First-principles data

Compound & Space group & Functional & Intensity reflection coefficient at 450 nm [%] & Intensity reflection coefficient at 550 nm [%] & Intensity reflection coefficient at 633 nm [%] & Intensity reflection coefficient at 650 nm [%] \\
\hline
cubic MgAuGa & F-43m, #216 & r2SCAN & 64 & 84 & 86 & 87 \\
Y2Ir4AlSn3 & P-4m2 & r2SCAN & 46 & 48 & 50 & 51 \\
rhombohedral TaSe2 & R-3m, #166 & r2SCAN+rVV10 & 20 & 36 & 49 & 51 \\
tetragonal FeCo2Pt & I-4m2, #119 & r2SCAN & 60 & 61 & 62 & 62 \\
orthorhombic Ti2Zn5Ge & Pbam, #55 & r2SCAN & 45 & 51 & 49 & 49 \\
hexagonal Sc3Ni2Ag3 & P-62m, #189 & r2SCAN & 46 & 52 & 57 & 59 \\
tetragonal Sr4Bi2N & I4/mmm, #139 & r2SCAN+rVV10 & 28 & 21 & 16 & 14 \\
monoclinic La4N2S & C2/m, #12 & r2SCAN & 20 & 22 & 33 & 35 \\
orthorhombic Zr6RuN4 & Cmcm, #63 & r2SCAN & 44 & 56 & 60 & 61 \\
hexagonal ScNi4B & P6/mmm, #191 & r2SCAN & 60 & 64 & 65 & 65 \\
orthorhombic Sc3RhInGa2Ge2 & Amm2, #38 & r2SCAN & 54 & 48 & 49 & 49 \\
hexagonal LaRhAs & P-6m2, #187 & r2SCAN & 33 & 56 & 55 & 56 \\